{"formula": "sapphire (Al2O3)", "case": "scandium on the aluminum site, charge -1, spin 1/2, about C1 symmetry, nucleus: O with 3 Al at 1.81 to 1.95 Å and 1 Sc at 2.19 Å, 2.19 Å from the atom with the most spin, the 2nd highest in isotropic coupling's size of 3 such", "xc": "r2SCAN on HSE06 geometries", "eQV_zz/h at the ¹⁷O nucleus [MHz]": 2.77, "spin-up minus spin-down electron count in the atom's Voronoi cell [electrons]": 0.018}
{"formula": "monoclinic HfO2", "sg": "P2_1/c, #14", "case": "pair made of titanium on the hafnium site and a native oxygen interstitial, charge +1, spin 1/2, about C1 symmetry, nucleus: O with 1 O at 1.36 Å and 3 Hf at 2.17 to 2.75 Å, part of the defect and with the most spin", "xc": "PBEsol on HSE06 geometries", "remark": "the sign means little, as η is near 1", "eQV_zz/h at the ¹⁷O nucleus [MHz]": 12.3}
{"formula": "alpha-quartz SiO2", "sg": "P3_221, #154", "case": "bismuth on the silicon site, charge 0, spin 1/2, about C1 symmetry, nucleus: O with 1 Si at 1.62 Å and 1 Bi at 2.11 Å, with the most spin", "xc": "DD-PBE0 on HSE06 geometries", "remark": "the sign means little, as η is near 1", "eQV_zz/h at the ¹⁷O nucleus [MHz]": -6.05}
{"formula": "baddeleyite (ZrO2)", "case": "technetium on the zirconium site, charge 0, spin 3/2, about C1 symmetry, nucleus: O with 3 Zr at 2.08 to 2.16 Å, 2.77 Å from the atom with the most spin", "xc": "r2SCAN on HSE06 geometries", "eQV_zz/h at the ¹⁷O nucleus [MHz]": 1.59, "spin-up minus spin-down electron count in the atom's Voronoi cell [electrons]": 0.034}
{"formula": "ordered Hf0.5Zr0.5O2", "sg": "Pc, #7", "case": "pair made of aluminum on the hafnium site and fluorine on the oxygen site, polar orthorhombic phase, Hf and Zr in alternate (001) planes, charge +1, spin 1/2, on the O site with 2 Hf and 1 Zr at a mean 2.11 Å, about C1 symmetry, nucleus: O with 1 Al at 1.88 Å and 2 Zr at 2.05 to 2.22 Å, 2.65 Å from the atom with the most spin", "xc": "DD-PBE0 on HSE06 geometries", "remark": "a lower, rearranged state exists; the sign means little, as η is near 1", "eQV_zz/h at the ¹⁷O nucleus [MHz]": 2.05}
{"formula": "cubic In2O3", "case": "vanadium on the indium site, charge +1, spin 1/2, on the In site with 6 O at a mean 2.19 Å, about C2 symmetry, nucleus: O with 1 V at 1.88 Å and 3 In at 2.26 to 2.38 Å, 1.88 Å from the atom with the most spin, mean of 2 alike", "xc": "r2SCAN on HSE06 geometries", "eQV_zz/h at the ¹⁷O nucleus [MHz]": -2.23, "spin-up minus spin-down electron count in the atom's Voronoi cell [electrons]": -0.031}
{"formula": "rutile TiO2", "case": "yttrium on the titanium site, charge 0, spin 1/2, about C1 symmetry, nucleus: O with 3 Ti at 1.95 to 1.99 Å, 2.73 Å from the atom with the most spin", "xc": "HSE06 hybrid DFT", "remark": "the sign means little, as η is near 1", "eQV_zz/h at the ¹⁷O nucleus [MHz]": 1.83, "η_EFG": 0.90}
{"formula": "quartz-type GeO2", "case": "pair made of nitrogen on the oxygen site and yttrium on the germanium site, charge 0, spin 1, about C1 symmetry, nucleus: O with 1 Ge at 1.70 Å and 1 Y at 2.08 Å, 2.91 Å from the atom with the most spin", "xc": "r2SCAN on HSE06 geometries", "eQV_zz/h at the ¹⁷O nucleus [MHz]": -5.84, "spin-up minus spin-down electron count in the atom's Voronoi cell [electrons]": 0.028}
{"formula": "bixbyite Y2O3", "case": "zinc on the yttrium site, charge 0, spin 1/2, on the Y site with 6 O at a mean 2.28 Å, about C1 symmetry, nucleus: O with 1 Zn at 2.21 Å and 3 Y at 2.29 to 2.33 Å, 2.95 Å from the atom with the most spin", "xc": "r2SCAN on HSE06 geometries", "remark": "a lower, rearranged state exists", "eQV_zz/h at the ¹⁷O nucleus [MHz]": -3.22, "spin-up minus spin-down electron count in the atom's Voronoi cell [electrons]": 0.060}
{"formula": "β-Ga2O3", "case": "potassium on the gallium site, charge +2, spin 2, on the Ga site with 4 O at a mean 1.84 Å, about C1 symmetry, nucleus: O with 2 Ga at 1.85 to 1.87 Å and 1 K at 2.29 Å, 3.77 Å from the atom with the most spin", "xc": "r2SCAN on HSE06 geometries", "remark": "a lower, rearranged state exists; the ground state is unsure; the sign means little, as η is near 1", "eQV_zz/h at the ¹⁷O nucleus [MHz]": 9.66}